Simulation summary

Formula, Space group, Case, Method, Remark, Result
Li2TaNbO6, C2, +1% uniaxial strain along [001], rSCAN, doubtful, hole effective mass (harmonic mean over directions) 1.508 m_0
InGa2N2Sb, "Imm2, no. 44", "(001) biaxial strain, ε = -2%", DFT-PBEsol, -, length of lattice vector a 3.122 Å; cell parameter along the b axis 11.93 Å; unit cell dimension c 5.346 Å; crystal density 6.741 g/cm³; mean distance to the closest neighbouring atom 2.139 Å; distance from gallium to the closest atom in its first coordination shell 1.911 Å